bare Ge(111), with adatoms and rest atoms (2×2), etch step PF3(g) → F (on 1 Ge) + PF2 (on 1 Ge) (PF3 breaking its P-F bond), A_cell = 1.66 nm² | r²SCAN+rVV10 | fluorine–phosphorus separation in the transition state for the bond that breaks: 1.84 Å